DFT results

crystal & space group & case & lab value & method & result \\
\hline
SnInNb$_{4}$Hf$_{4}$ & Cmmm & - & - & GGA-PBEsol & minimum optical phonon frequency ω$_{min}$ at the Γ point (imaginary modes negative) 69.41 cm⁻¹ \\
Hf$_{3}$ScC$_{2}$S$_{2}$ & P3m1 & - & - & SevenNet-0 (machine-learned potential) & minimum optical phonon frequency ω$_{min}$ at the Γ point (imaginary modes negative) 54.62 cm⁻¹ \\
YGe2 & I4/mmm & - & - & GGA-PBEsol & minimum optical phonon frequency ω$_{min}$ at the Γ point (imaginary modes negative) 103.3 cm⁻¹ \\
Bi$_{2}$PbIn$_{2}$ & C2/m & - & - & GGA-PBEsol & minimum optical phonon frequency ω$_{min}$ at the Γ point (imaginary modes negative) 19.32 cm⁻¹ \\
Ti3Mo2Ge3C8 & P3m1 & on the lattice of Ti3Mo2Si3C8 & - & PET-OMAD-S (machine-learned potential) & minimum optical phonon frequency ω$_{min}$ at the Γ point (imaginary modes negative) 30.90 cm⁻¹ \\
AuPt2Zn & I-4m2 & - & - & r²SCAN & minimum optical phonon frequency ω$_{min}$ at the Γ point (imaginary modes negative) 86.41 cm⁻¹ \\
AgYOS & R$\bar{3}$m & - & - & MACE-MPA-0 (machine-learned potential) & minimum optical phonon frequency ω$_{min}$ at the Γ point (imaginary modes negative) 70.86 cm⁻¹ \\
Li$_{2}$GeSe$_{3}$ & Imm2 & -1% biaxial strain in the (001) plane & - & HSE & minimum optical phonon frequency ω$_{min}$ at the Γ point (imaginary modes negative) 51.02 cm⁻¹ \\
Mo$_{3}$Nb$_{2}$Ta & Cmmm & - & - & HSE & minimum optical phonon frequency ω$_{min}$ at the Γ point (imaginary modes negative) 122.4 cm⁻¹ \\
InCu$_{2}$Mg$_{3}$ & P4/mmm & - & - & GGA-PBEsol & minimum optical phonon frequency ω$_{min}$ at the Γ point (imaginary modes negative) 58.40 cm⁻¹ \\
NiTa & P4/nmm & +1.5% biaxial strain in the (001) plane & - & EAM (force field) & minimum optical phonon frequency ω$_{min}$ at the Γ point (imaginary modes negative) 111.0 cm⁻¹ \\
Ba2CuO3 & Immm & - & - & MACE-MPA-0 (machine-learned potential) & minimum optical phonon frequency ω$_{min}$ at the Γ point (imaginary modes negative) 84.87 cm⁻¹ \\
BeMg$_{2}$S$_{3}$ & Cc & +1.5% shear strain between [010] and [001] & - & r²SCAN & minimum optical phonon frequency ω$_{min}$ at the Γ point (imaginary modes negative) 101.2 cm⁻¹; mean clamped-ion dielectric constant 4.157; n$_{∞}$ (orientational average) 2.039 \\
ferroelectric orthorhombic HfO$_{2}$ & - & -1.5% uniaxial strain along [001] & unstrained HfO2 (phase not stated): thermal conductivity 1.14 W/(m K) (298 to 698 K) & GGA-PBEsol & minimum optical phonon frequency ω$_{min}$ at the Γ point (imaginary modes negative) 126.7 cm⁻¹; direction-averaged lattice contribution to the thermal conductivity at 300 K 12.69 W/(m K); direction-averaged lattice contribution to the thermal conductivity at 300 K with every element isotopically pure 12.73 W/(m K) \\
Zn$_{2}$Hg$_{3}$CdTe$_{6}$ & P3m1 & - & - & Stillinger-Weber (force field) & minimum optical phonon frequency ω$_{min}$ at the Γ point (imaginary modes negative) 19.16 cm⁻¹ \\
Mo$_{3}$Nb & Immm & at 8 GPa & - & PET-OMAD-S (machine-learned potential) & minimum optical phonon frequency ω$_{min}$ at the Γ point (imaginary modes negative) 182.8 cm⁻¹ \\